compound & space group & theory & electron effective mass [m₀] \\
\hline
Sc2In2Al3N7 & R3m & PBEsol & 0.53 \\
LiGaSe2 & I-42d & HSE06 & 0.26 \\
K2PbSeTe & P21/m & r2SCAN & 0.40 \\
LuZnPO & R-3m & AM05 & 0.33 \\